* bare β-Mo2N(001), reaction HfCl4 → HfCl3* + Cl*, simulation cell cross-section 1.44 nm²: RPBE//r2SCAN+rVV10 (remark: not checked against measurements; its electronic state is in doubt; r2SCAN+rVV10's magnetism here may be an artefact; the product is barely a minimum; the slab has a lower form) ΔE, separated reactants → adsorbed products -0.61 eV
* (110)-oriented silicon terminated with one hydrogen per topmost surface atom, reaction Si-H* + GeCl4 → Si-GeCl3* + HCl, cell footprint 1.25 nm², gas pressure set to 10 Pa: transition-state theory on r2SCAN+rVV10 (remark: this method missed its lab check on sticking probabilities; with estimated vibrations) log10 of the site-normalised net rate (s⁻¹) at 150 °C, parallel reactions not considered -24.9, log10 of the site-normalised net rate (s⁻¹) at 250 °C, parallel reactions not considered -20.1, log10 of the site-normalised net rate (s⁻¹) at 350 °C, parallel reactions not considered -16.8, log10 of the site-normalised net rate (s⁻¹) at 450 °C, parallel reactions not considered -14.4
* bare TiN(100), reaction Mo(CO)6 → Mo(CO)5* + CO* at a full inhibitor layer of pyridine (bound by pyridine → C5H4N* + ½ H2; 4.5 per nm²), less one molecule per cell,, 1.78 nm² cell, gas at 10 Pa: transition-state theory on rev-vdW-DF2//r2SCAN+rVV10 (remark: not checked against measurements; with estimated vibrations) log kb (base 10, backward reaction, s⁻¹) at 250 °C 5.3
* (001)-oriented monoclinic HfO2 with an aminated surface of 3.8 NH2 bridges and 3.8 OH bridges per nm², reaction C4H9S* + H* → BuSH at a full inhibitor layer of butanethiol (bound by BuSH + NH2* → C4H9S* + NH3; 3.8 per nm²), simulation cell cross-section 1.06 nm²: r2SCAN+rVV10 (remark: this method missed its lab check on layers' densities and losses; the slab has a lower form) E_rxn, adsorbed final state 0.59 eV, energy change of reaction, with the gaseous product released from the surface 1.84 eV, energy required to desorb the gaseous product 1.25 eV